Calculations on a Pca2_1 HfO2 (111) slab in vacuum (5 cation layers) (polar axis c, with 3 H2O taken up on each face and 1 × (H⁺ taken off on the positive face and H⁺ added on the negative face) per 45 Å² cell) with r²SCAN+rVV10 (remark: not checked against measurements) yield a mean cation Bader charge in cation layer 1 (counted from the polarization's positive face) of 2.66 e, a mean cation Bader charge in cation layer 2 (counted from the polarization's positive face) of 2.66 e, a mean cation Bader charge in cation layer 3 (counted from the polarization's positive face) of 2.66 e, a mean cation Bader charge in cation layer 4 (counted from the polarization's positive face) of 2.66 e and a mean cation Bader charge in cation layer 5 (counted from the polarization's positive face) of 2.66 e.

Calculations on an O atom (bonded to 2 In and 1 Zn; 2.59 Å from the defect) at interstitial H (charge -1; as H on metal; nearest metals Zn at 1.7 Å, In at 2.0 Å, In at 2.6 Å, Zn at 3.0 Å and Ga at 3.1 Å) in amorphous indium gallium zinc oxide with an atomic ratio of In:Ga:Zn = 5:1:6 with r²SCAN (remark: not checked against measurements; a learned potential made the glass; usually not the lowest form at this charge; without the cell's charged background, about 0.2 eV higher per unit of positive charge; with the core hole its sign may differ) yield an initial-state O 1s binding-energy shift (relative to its element's mean in the defect-free film) of -0.15 eV and an initial-state O 1s binding-energy shift (relative to the same atom without the defect) of 0.11 eV.

With scalar-relativistic PBE0, we obtain for an isolated pair of neutral Ne and Te atoms (lowest electronic state found, relative to the separate atoms) (remark: not checked against measurements) an interaction energy (3 Å apart) of 0.073 eV and an interaction energy (3.25 Å apart) of 0.025 eV.

Calculations on an Al substitutional on C (AlC) in 3C-carborundum with DD-RSH-CAM (remark: this method missed its lab check) yield a transition level above valence band (+4/+3) of 0.49 eV, a transition level below conduction band (+4/+3) of 1.95 eV, a transition level above valence band (+1/0) of 1.48 eV, a transition level below conduction band (+1/0) of 0.96 eV, a transition level above valence band (0/-1) of 1.94 eV and a transition level below conduction band (0/-1) of 0.51 eV. In experiments on SiC (3C, F-43m), the defect level above the valence band is 260 meV (for Al, acceptor, approximate). In experiments on SiC (zincblende, F-43m), the defect level above the valence band is 275 meV (for Al, acceptor, impurity activation energy).

Calculations on wurtzite AlN co-doped with Ca (8.33% of cation sites) and Si (8.33% of cation sites) (stress-free, one quasi-random Al40Ca4Si4N48 cell) with r²SCAN+rVV10 yield an effective coordination number of Al of 3.9, a mean bond length of Al of 1.892 Å, an effective coordination number of Ca of 4.0, a mean bond length of Ca of 2.220 Å, an effective coordination number of Si of 3.9 and a mean bond length of Si of 1.786 Å.

With RPBE on rescaled rev-vdW-DF2 geometries, we obtain for inward diffusion of C at the Ru(10-10) surface (1.4 C atoms/nm², from its most stable site up to 2.15 Å deep to that 2.15 to 4.3 Å deep) an overall barrier (without zero-point energy) of 2.01 eV.

With r²SCAN+rVV10//rev-vdW-DF2, we obtain for the reaction Ru(EtCp)* + H* → Ru* + EtCpH* on Al-terminated RuAl(100) (EtCpH: 1-ethylcyclopentadiene) (remark: the same calculation in rev-vdW-DF2 missed its lab check; the saddle is only one stage's, and another may be higher; a much lower path may exist; DFT didn't follow the whole path) an activation barrier from the separately adsorbed reactants of 2.81 eV.

With HSE06, we obtain for missing oxygen atom in amorphous In-Ga-Zn oxide with In, Ga and Zn in the atomic ratio 4:2:3 (mean over 4 sites with 1 In + 1 Ga + 1 Zn around the O site, Fermi level at the conduction band minimum, against ½O2) (remark: a learned potential made the glass; not checked against measurements) a formation energy (charge +2) of 3.52 eV.

With RPBE//rev-vdW-DF2, we obtain for SiH2Cl2 adsorbed on Mo(111) (remark: the same calculation in rev-vdW-DF2 missed its lab check; some starts fell apart, so it may be short-lived) an adsorption energy (negative if bound) of -1.14 eV and a formation energy (against HCl(g), SiH4(g) and H2(g)) of -2.57 eV.

Calculations on W on In's site next to a vacancy of Ga in InGaZnO4 (space group P2/m) (Ga and Zn ordered in rows, charge +1, spin 1/2, on the In site with 6 O at a mean 2.19 Å, about C1 symmetry, nucleus: W with 7 O at 1.79 to 2.41 Å, part of the defect, 4.52 Å from the atom with the most spin) with r²SCAN on HSE06 geometries (remark: not fully relaxed) yield a net spin on the atom (in its Voronoi cell) of 0.000 electrons.

With HSE06, we obtain for C on Si's site next to a vacancy of Si in α-quartz SiO2 (space group P3221) (charge -3, spin 1/2, about C1 symmetry, nucleus: O with 1 Si at 1.58 Å, 2.26 Å from the atom with the most spin) (remark: HSE06, which gave the structure, may spread the hole too far) a net p spin on the atom (in its PAW sphere) of 0.290 electrons.

With ωB97M(2)//PBE0-D3(BJ), we obtain for the gas-phase reaction GaCl2Br → GaClBr + Cl (remark: not checked against measurements) a bond dissociation enthalpy at 298 K of 400.3 kJ/mol.

Calculations on a P substitutional on Ti (PTi) in anatase titanium(IV) oxide (space group I41/amd, tetragonal) with HSE06 (remark: this method missed its lab check) yield a highest stable charge of 1 e and a lowest stable charge of 0.00 e.

With RPBE//rev-vdW-DF2, we obtain for HCN_ads → CN_ads + H_ads on silicon-terminated Mo3Si(110) (remark: not checked against measurements) a reaction energy (each species adsorbed separately) of 0.63 eV.

With optB88-vdW//r²SCAN+rVV10, we obtain for AlCl3 adsorbed on amorphous Si3N4 with 4.3 NH2 and 4.3 NH per nm² (1.16 nm² cell) (remark: not checked against measurements; one patch of a glass that a learned potential made; the slab has a lower form) a molecular adsorption energy (negative if bound) of -2.50 eV.

Calculations on an In atom (neighbours O at 2.05, 2.11, 2.12, 2.20, 2.23 and 2.27 Å; nearest metal Ga at 2.85 Å; 2.73 Å from the defect) at interstitial H (charge +1; as a hydroxyl; nearest metals In at 2.5 Å, In at 2.7 Å, In at 2.7 Å, In at 2.9 Å and In at 3.0 Å) in amorphous In-Ga-O with In:Ga = 3:1 with LAK on r²SCAN geometries (remark: such values missed their lab check, which had only other elements; a learned potential made the glass; includes a lasting rearrangement of the glass) yield a quadrupole coupling C_Q of ¹¹⁵In of -241 MHz and a field-gradient asymmetry η of 0.69.

Calculations on the gas-phase reaction TiCl3(NEt2) → TiCl3(NHEt) + C2H4 with transition-state theory on PBE0-D3(BJ) (remark: not checked against measurements) yield a log10 of the high-pressure rate constant in s⁻¹ (200 °C) of -18.5, a log10 of the high-pressure rate constant in s⁻¹ (300 °C) of -12.8 and a log10 of the high-pressure rate constant in s⁻¹ (400 °C) of -8.8.

Calculations on the reaction C6H11O* + H2O → C6H12O + OH* at a full inhibitor layer of 3-hexyne (bound by hexyne + H* → C6H11*; 2.8 per nm²) on Cu2O(100) with 5.6 bridging OH/nm² (model of native copper oxide) (1.43 nm² cell, gas at 10 Pa) with transition-state theory on rev-vdW-DF2//r²SCAN+rVV10 (remark: r2SCAN+rVV10 missed its lab check on layers' densities and losses; the reference surface relaxed to a lower form) yield a log10 of the reverse rate constant in s⁻¹ (250 °C) of 11.0 and a log10 of the reaction probability per collision (250 °C) of -8.6.

With RPBE//rev-vdW-DF2, we obtain for the reaction AlH(CH3)2* → AlH(CH3)* + CH3* on Al/Ni-terminated NiAl(110) precovered with 8.5 CO per nm² (0.94 nm² cell) (remark: this method puts whole depositions too far uphill; the layer rearranges into a higher form than its reference, and a lower one may exist) a reaction energy (each species adsorbed separately) of 0.67 eV.

With HSE06-D3(BJ)//r²SCAN+rVV10, we obtain for the etch step Br2(g) → Br (on 1 Ga) + Br (on 1 N) (Br2 breaking its Br-Br bond) on clean GaN(10-10) (0.99 nm² cell) (remark: not checked against measurements) an adsorption energy before reaction (negative if bound) of -1.33 eV and a reaction energy (from the separated reactants to the product) of -2.22 eV.

Calculations on gaseous InFI2⁻ (doublet, anion of: fluorodiiodoindium) with ωB97X-D3(BJ) yield a Hirshfeld charge on the In atom of 0.21 e, a Hirshfeld charge on the F atom of -0.44 e, a Hirshfeld charge on each I atom of -0.38 e, a Hirshfeld spin population on the In atom of 0.63, a Hirshfeld spin population on the F atom of 0.06 and a Hirshfeld spin population on each I atom of 0.15.

Calculations on the bound S–vacancy pair, with the vacancy on the N site, in TiN (titanium(III) nitride) (space group Fm-3m, cubic) (S next to 6 Ti, including the vacancy's formation, S taken from H2S with release of H2, removed N referred to the pure element) with r²SCAN+rVV10 on rescaled r²SCAN geometries (remark: not checked against measurements) yield a solution energy (without zero-point energy) of 3.57 eV and a solution energy (with zero-point energy from r2SCAN) of 3.51 eV.

Calculations on a W substitutional on Hf (WHf) in ordered Hf0.5Zr0.5O2 (space group Pc, monoclinic) (polar orthorhombic phase, Hf and Zr in alternate (001) planes, charge +2) with r²SCAN (remark: such values missed their lab check, which had only other elements; the frozen core may make Hf's shifts 10 to 20% too large) yield an initial-state Hf 4f binding-energy shift from the perfect crystal (one atom 3.5 Å from the defect's centre) of 0.29 eV and an initial-state Hf 4f binding-energy shift from the perfect crystal (one atom 3.8 Å from the defect's centre) of 0.35 eV.

With HISS, we obtain for an O vacancy in amorphous Ga-Zn oxide (Ga:Zn = 5:1) (174-atom sample no. 1, Fermi level at the conduction band minimum, against ½O2) (remark: a learned potential made the glass; not checked against measurements; corrected for the glass's own relaxation; a lower path may be missing) a lowest formation energy plus long-range migration barrier (charge +2) of 6.31 eV.

With r²SCAN+rVV10, we obtain for orthorhombic Pca2_1 Hf0.5Zr0.5O2 with Gd and Ti on 12.5% and 6.25% of the cation sites and compensating V_O on 3.12% of the O sites (stress-free, one quasi-random Hf13Zr13Gd4Ti2O62 cell, lowest unconstrained path found for polarization reversal in 32 formula units) (remark: the polar phase is strongly distorted; 4f levels left out) a volume per cation site (at the transition state) of 34.26 Å³ and a computed band gap (at the transition state) of 3.47 eV.

Calculations on ZnPd2 (space group Pnma, orthorhombic) (r2SCAN structure, axes b < a < c) with HSE06 + Boltzmann transport with a constant relaxation time (remark: the same calculation in r2SCAN missed its lab check on Hall coefficients for a constant mean free path) yield an ordinary weak-field Hall coefficient at 295 K (negative if electron-like) (field along a) of -4.54 ×10⁻¹⁰ m³/C, an ordinary weak-field Hall coefficient at 295 K (negative if electron-like) (field along b) of -0.964 ×10⁻¹⁰ m³/C, an ordinary weak-field Hall coefficient at 295 K (negative if electron-like) (field along c) of 0.324 ×10⁻¹⁰ m³/C and an ordinary weak-field Hall coefficient at 295 K (negative if electron-like) (averaged over directions) of -1.73 ×10⁻¹⁰ m³/C.

With r²SCAN+rVV10, we obtain for the reaction Al* + 3 F* + 3 Si(CH3)3(OCH3)(g) → Al vacancy + Al(OCH3)3(g) + 3 SiF(CH3)3(g) at a top Al atom (originally bonded to 4 F and 2 O) on amorphous AlOF model (in a rebuilt form of the surface, 1.39 nm² cell) (remark: this method missed its lab check on which materials etch; one site of one small amorphous model) an overall reaction energy per atom removed of 5.51 eV.

With CCSD(T)//PBE0-D3(BJ), we obtain for the gas-phase reaction AlMe2Cl(C2H4) → AlMe2Cl + C2H4 (remark: a ligand is only loosely held) a bond dissociation enthalpy at 298 K of 34.0 kJ/mol.

Calculations on Rh-vacancy-assisted migration of Rh-site Mg in face-centered cubic elemental rhodium (path: the lowest for long-range travel) with RPBE (remark: the same calculation in PBEsol missed its lab check) yield a lowest principal value of the saddle's elastic dipole less the ground state's orientation average (positive if it expands the crystal) of -1.3 eV, a middle principal value of the saddle's elastic dipole less the ground state's orientation average (positive if it expands the crystal) of 2.4 eV and a highest principal value of the saddle's elastic dipole less the ground state's orientation average (positive if it expands the crystal) of 12.5 eV.

With PBEsol, we obtain for the band of the bend of OH bonded to Si (one mode per cell) at the reacting site after the step O-H* + HfCl4 → O-HfCl3* + HCl on OH/H-terminated Si(100)-(2×1) (one of each per dimer, all OH on the same side of the dimer row) (1.2 nm² cell) (remark: not checked against measurements; the product may have lower forms) an infrared intensity (per cell, field normal to the surface) of 16 km/mol.

With B2GP-PLYP-D3(BJ)//ωB97X-D3(BJ), we obtain for the gas-phase dissociative electron attachment e⁻ + W(NtBu)2 → W(NtBu) + NtBu⁻ (remark: not checked against measurements; spin-contaminated) a thermochemical threshold energy at 0 K of 5.47 eV.

Calculations on the aqueous cleavage of the Si-O bond of Si(OH)-O at a bridgehead of the cage Si(OSiH2O)3SiH (a cluster model of SiO2) by H3PO4 (3 further explicit waters, etchant at 1 mol/L, associative path) with PBE0-D3(BJ)/SMD//B3LYP-D4 (remark: this method missed its lab check) yield a Gibbs energy barrier at 25 °C (largest rise from the reactants or any minimum reached first) of 70.2 kJ/mol and a log10 of the Eyring rate per bond in s⁻¹ (25 °C, 1 mol/L of etchant) of 0.5.